formula, system, method, remark, result
the aqueous cleavage of the Si-N bond of SiF3-N(SiH3)2 (a cluster model of silicon nitride) by HF, "4 further explicit waters, etchant at 1 mol/L, an alternative to the lowest path found, associative path", LC-ωPBE-D3(BJ)/SMD//B3LYP-D4, this method missed its lab check; ωB97M-V's Si-N barriers are far below those from measured etch rates, ΔG‡ at 25 °C (maximum rise in G from the reactants or any prior minimum) 38.7 kJ mol⁻¹
the aqueous cleavage of the Si-N bond of Si(NH2)3-NH2 (a cluster model of silicon nitride) by HF2⁻, "2 further explicit waters, etchant at 1 mol/L, associative path", ωB97M-V/C-PCM//B3LYP-D4, this method missed its lab check; ωB97M-V's Si-N barriers are far below those from measured etch rates, "ΔG‡ at 25 °C (maximum rise in G from the reactants or any prior minimum) 54.6 kJ mol⁻¹; log10 k (Eyring, per bond, k in s⁻¹, 25 °C, 1 M etchant) 3.2"
the aqueous cleavage of the Si-N bond of Si(NH2)(OH)2-N(SiH3)2 (a cluster model of silicon nitride) by HF with HCl, "3 further explicit waters, etchant at 1 mol/L, its parts already together, associative path", r2SCAN-D4/SMD//B3LYP-D4, "this method missed its lab check; probably overstates the barrier, as another protonated group would leave first; ωB97M-V's Si-N barriers are far below those from measured etch rates", ΔG‡ at 25 °C (maximum rise in G from the reactants or any prior minimum) 19.3 kJ mol⁻¹; log10 of the pseudo-first-order Eyring rate constant per bond in s⁻¹ at 25 °C and 1 mol/L preassociated etchant 9.4
the aqueous cleavage of the Zr-O bond of Zr(OH)3-OZr(OH)3 (a cluster model of ZrO2) by acid hydrolysis with H3O⁺, "1 further explicit water, etchant at 1 mol/L, hydrolysis", r2SCAN-D4/SMD//B3LYP-D4, "this method missed its lab check; a structure keeps a stray imaginary mode; the metal has fewer neighbors than in many solids, so may react far more easily than its film; the metal may hold too few waters; with so few waters the barrier may be far off; ωB97M-V's barriers on metals are below measured ones; forms with a further bridge, which can be much lower, were left out", "ΔG‡ at 25 °C (maximum rise in G from the reactants or any prior minimum) 51.1 kJ mol⁻¹; log10 k (Eyring, per bond, k in s⁻¹, 25 °C, 1 M etchant) 3.8"
aqueous-phase oxidation of the Si-Si bond of Si(OH)3-Si(SiH3)2GeH3 (SiGe cluster model) by HO2⁻, "stepwise oxidation mechanism, 3 additional explicit waters, etchant concentration 1 mol/L", r2SCAN-D4/SMD//B3LYP-D4, this method missed its lab check, "ΔG‡ at 25 °C (maximum rise in G from the reactants or any prior minimum) 42.3 kJ mol⁻¹; log10 k (Eyring, per bond, k in s⁻¹, 25 °C, 1 M etchant) 5.4"
NH3-promoted aqueous-phase hydrolysis of the Si-Ge linkage in the SiH(GeH3)2-GeH3 cluster representing SiGe, "3 additional explicit water molecules, 1 M etchant, direct pathway without adduct formation", LC-ωPBE-D3(BJ)/SMD//B3LYP-D4, this method missed its lab check; ωB97M-V's barriers for Ge and SiGe are far above those from measured etch rates, "ΔG‡ at 25 °C (maximum rise in G from the reactants or any prior minimum) 83.2 kJ mol⁻¹; log10 k (Eyring, per bond, k in s⁻¹, 25 °C, 1 M etchant) -1.8"
aqueous oxidation of the Si-Si bond of Si(NH2)3-SiH3 (a cluster model of silicon-rich nitride) by H2O2, "stepwise oxidation mechanism, 3 additional explicit waters, etchant concentration 1 mol/L", r2SCAN-D4/SMD//B3LYP-D4, this method missed its lab check, "ΔG‡ at 25 °C (maximum rise in G from the reactants or any prior minimum) 39.0 kJ mol⁻¹; log10 k (Eyring, per bond, k in s⁻¹, 25 °C, 1 M etchant) 6.0"
the aqueous cleavage of the Si-N bond of SiF3-N(SiH3)2 (a cluster model of silicon nitride) by acid hydrolysis with H3O⁺, "6 further explicit waters, etchant at 1 mol/L, associative path", ωB97M-V/SMD//B3LYP-D4, "this method missed its lab check; probably too high, as the hydronium must stay beside the bond; ωB97M-V's Si-N barriers are far below those from measured etch rates", "ΔG‡ at 25 °C (maximum rise in G from the reactants or any prior minimum) 37.9 kJ mol⁻¹; log10 k (Eyring, per bond, k in s⁻¹, 25 °C, 1 M etchant) 6.1; Eyring log(k_2/M⁻¹ s⁻¹) per bond at 25 °C and infinite dilution 6.1"